Calculated properties

compound & symmetry & system & theory & result \\
\hline
Fe₂NiO₄ & No. 91 & temperature: 300 & r²SCAN+U & Γ_4ph/Γ_total of heat-carrying phonons at 300 K (r2SCAN+U, BTE) 3.0 %; MFP above which phonons contribute half of κ_L at 300 K from the Boltzmann transport equation with r²SCAN+U 230.1 nm \\
Sr2MnO4 & I4/mmm & temperature: 300 & r²SCAN+U & Γ_4ph/Γ_total of heat-carrying phonons at 300 K (r2SCAN+U, BTE) 6.0 %; MFP above which phonons contribute half of κ_L at 300 K from the Boltzmann transport equation with r²SCAN+U 44.9 nm \\
Cu₃Fe₂MgO₈ & No. 12 & temperature: 300 & r²SCAN+U & Γ_4ph/Γ_total of heat-carrying phonons at 300 K (r2SCAN+U, BTE) 4.1 %; MFP above which phonons contribute half of κ_L at 300 K from the Boltzmann transport equation with r²SCAN+U 86.5 nm \\
spinel Fe₂MnO₄ & No. 227 & temperature: 300 & r²SCAN+U & Γ_4ph/Γ_total of heat-carrying phonons at 300 K (r2SCAN+U, BTE) 4.6 %; MFP above which phonons contribute half of κ_L at 300 K from the Boltzmann transport equation with r²SCAN+U 118.5 nm \\
Mg₂O₃V & No. 139 & temperature: 300 & r²SCAN+U & Γ_4ph/Γ_total of heat-carrying phonons at 300 K (r2SCAN+U, BTE) 8.3 %; MFP above which phonons contribute half of κ_L at 300 K from the Boltzmann transport equation with r²SCAN+U 37.2 nm; enhancement of lattice thermal conductivity by isotopic purification at 300 K (r2SCAN+U) 4.39 % \\
Br₄FeMg & No. 2 & temperature: 300 & r²SCAN+U+rVV10 & Γ_4ph/Γ_total of heat-carrying phonons at 300 K (r2SCAN+U, BTE) 7.6 %; MFP above which phonons contribute half of κ_L at 300 K from the Boltzmann transport equation with r²SCAN+U 13.1 nm \\
Ni2TiO4 & Fd-3m & temperature: 300 & r²SCAN+U & Γ_4ph/Γ_total of heat-carrying phonons at 300 K (r2SCAN+U, BTE) 4.0 %; MFP above which phonons contribute half of κ_L at 300 K from the Boltzmann transport equation with r²SCAN+U 145.7 nm \\
CdCu₂O₄ & No. 88 & - & r²SCAN+U & Γ_4ph/Γ_total of heat-carrying phonons at 300 K (r2SCAN+U, BTE) 6.0 %; enhancement of lattice thermal conductivity by isotopic purification at 300 K (r2SCAN+U) 1.26 % \\
Li₄Ni₃O₁₆Sb₂Ti₃ & No. 5 & temperature: 300, grain: 50 & r²SCAN+U & Γ_4ph/Γ_total of heat-carrying phonons at 300 K (r2SCAN+U, BTE) 6.7 %; MFP above which phonons contribute half of κ_L at 300 K from the Boltzmann transport equation with r²SCAN+U 56.3 nm; κ_L/κ_L,bulk for 50 nm grains at 300 K (r2SCAN+U) 53.5 % \\
double perovskite Ba₂MoNiO₆ & No. 225 & temperature: 300, grain: 50 & r²SCAN+U & Γ_4ph/Γ_total of heat-carrying phonons at 300 K (r2SCAN+U, BTE) 7.2 %; MFP above which phonons contribute half of κ_L at 300 K from the Boltzmann transport equation with r²SCAN+U 31.9 nm; κ_L/κ_L,bulk for 50 nm grains at 300 K (r2SCAN+U) 58.2 % \\
O₄Ti₂V & No. 12 & temperature: 300 & r²SCAN+U & Γ_4ph/Γ_total of heat-carrying phonons at 300 K (r2SCAN+U, BTE) 3.3 %; MFP above which phonons contribute half of κ_L at 300 K from the Boltzmann transport equation with r²SCAN+U 42.6 nm \\
BaCoO₂ & No. 152 & - & r²SCAN+U+rVV10 & Γ_4ph/Γ_total of heat-carrying phonons at 300 K (r2SCAN+U, BTE) 11.7 %; MFP above which phonons contribute half of κ_L at 300 K from the Boltzmann transport equation with r²SCAN+U 37.5 nm; κ_L enhancement in the isotopically pure crystal at 300 K (r2SCAN+U+vdW) 0.14 % \\
FeO₄Sb & No. 65 & temperature: 300 & r²SCAN+U & Γ_4ph/Γ_total of heat-carrying phonons at 300 K (r2SCAN+U, BTE) 3.9 %; MFP above which phonons contribute half of κ_L at 300 K from the Boltzmann transport equation with r²SCAN+U 58.6 nm \\
CaLaMnNbO₆ & No. 4 & temperature: 300 & r²SCAN+U & Γ_4ph/Γ_total of heat-carrying phonons at 300 K (r2SCAN+U, BTE) 8.3 %; MFP above which phonons contribute half of κ_L at 300 K from the Boltzmann transport equation with r²SCAN+U 35.7 nm \\
Cu₂MgO₈P₂ & No. 14 & temperature: 300 & r²SCAN+U & Γ_4ph/Γ_total of heat-carrying phonons at 300 K (r2SCAN+U, BTE) 13.4 %; MFP above which phonons contribute half of κ_L at 300 K from the Boltzmann transport equation with r²SCAN+U 24.4 nm \\
Ba₂CuO₄Sc & No. 123 & - & r²SCAN+U & Γ_4ph/Γ_total of heat-carrying phonons at 300 K (r2SCAN+U, BTE) 13.0 % \\
CaCu₆O₈ & No. 225 & temperature: 300 & r²SCAN+U & Γ_4ph/Γ_total of heat-carrying phonons at 300 K (r2SCAN+U, BTE) 3.3 %; MFP above which phonons contribute half of κ_L at 300 K from the Boltzmann transport equation with r²SCAN+U 92.9 nm \\
FeLi₂O₄Si & No. 31 & temperature: 300 & r²SCAN+U & Γ_4ph/Γ_total of heat-carrying phonons at 300 K (r2SCAN+U, BTE) 6.3 %; MFP above which phonons contribute half of κ_L at 300 K from the Boltzmann transport equation with r²SCAN+U 61.2 nm \\
AsNiO₃ & No. 162 & temperature: 300 & r²SCAN+U & Γ_4ph/Γ_total of heat-carrying phonons at 300 K (r2SCAN+U, BTE) 3.2 %; MFP above which phonons contribute half of κ_L at 300 K from the Boltzmann transport equation with r²SCAN+U 88.3 nm; enhancement of lattice thermal conductivity by isotopic purification at 300 K (r2SCAN+U) 0.9 % \\
CuHgMn2O6 & C2/m & temperature: 300 & r²SCAN+U & Γ_4ph/Γ_total of heat-carrying phonons at 300 K (r2SCAN+U, BTE) 8.0 %; MFP above which phonons contribute half of κ_L at 300 K from the Boltzmann transport equation with r²SCAN+U 70.3 nm \\
MgNi₄O₈ & No. 166 & temperature: 300 & r²SCAN+U & Γ_4ph/Γ_total of heat-carrying phonons at 300 K (r2SCAN+U, BTE) 3.0 %; MFP above which phonons contribute half of κ_L at 300 K from the Boltzmann transport equation with r²SCAN+U 97.5 nm \\
Mg₄O₅V & No. 12 & temperature: 300 & r²SCAN+U & Γ_4ph/Γ_total of heat-carrying phonons at 300 K (r2SCAN+U, BTE) 6.5 %; MFP above which phonons contribute half of κ_L at 300 K from the Boltzmann transport equation with r²SCAN+U 47.3 nm \\
LaMoO3 & Pnma & temperature: 300 & r²SCAN+U & Γ_4ph/Γ_total of heat-carrying phonons at 300 K (r2SCAN+U, BTE) 7.8 %; MFP above which phonons contribute half of κ_L at 300 K from the Boltzmann transport equation with r²SCAN+U 46.8 nm; enhancement of lattice thermal conductivity by isotopic purification at 300 K (r2SCAN+U) 1.0 % \\
zinc blende CoO & No. 216 & - & r²SCAN+U+rVV10 & Γ_4ph/Γ_total of heat-carrying phonons at 300 K (r2SCAN+U, BTE) 20.5 %; MFP above which phonons contribute half of κ_L at 300 K from the Boltzmann transport equation with r²SCAN+U 127.0 nm; κ_L enhancement in the isotopically pure crystal at 300 K (r2SCAN+U+vdW) 0.07 % \\
monoclinic WO3 & P21/c & - & r²SCAN+U & Γ_4ph/Γ_total of heat-carrying phonons at 300 K (r2SCAN+U, BTE) 8.5 % \\
rutile GeO₂ & - & - & r²SCAN+U & Γ_4ph/Γ_total of heat-carrying phonons at 300 K (r2SCAN+U, BTE) 2.4 %; enhancement of lattice thermal conductivity by isotopic purification at 300 K (r2SCAN+U) 5.52 % \\
Gd3CuO6 & P-1 & temperature: 300, grain: 20 & r²SCAN+U & Γ_4ph/Γ_total of heat-carrying phonons at 300 K (r2SCAN+U, BTE) 12.4 %; MFP above which phonons contribute half of κ_L at 300 K from the Boltzmann transport equation with r²SCAN+U 19.9 nm \\
Ruddlesden–Popper O₇Sr₃Ti₂ & No. 139 & - & r²SCAN+U & Γ_4ph/Γ_total of heat-carrying phonons at 300 K (r2SCAN+U, BTE) 13.5 % \\
Zn3MnFe8O16 & R3m & temperature: 300 & r²SCAN+U & Γ_4ph/Γ_total of heat-carrying phonons at 300 K (r2SCAN+U, BTE) 4.7 %; MFP above which phonons contribute half of κ_L at 300 K from the Boltzmann transport equation with r²SCAN+U 143.1 nm \\
Fe₂O₆W & No. 136 & temperature: 300 & r²SCAN+U & Γ_4ph/Γ_total of heat-carrying phonons at 300 K (r2SCAN+U, BTE) 12.1 %; MFP above which phonons contribute half of κ_L at 300 K from the Boltzmann transport equation with r²SCAN+U 27.4 nm \\
Cu₂MgO₅Si & No. 12 & temperature: 300 & r²SCAN+U & Γ_4ph/Γ_total of heat-carrying phonons at 300 K (r2SCAN+U, BTE) 9.3 %; MFP above which phonons contribute half of κ_L at 300 K from the Boltzmann transport equation with r²SCAN+U 56.3 nm \\
A-site-ordered perovskite Cu₃Fe₄NdO₁₂ & - & - & r²SCAN+U & Γ_4ph/Γ_total of heat-carrying phonons at 300 K (r2SCAN+U, BTE) 3.6 % \\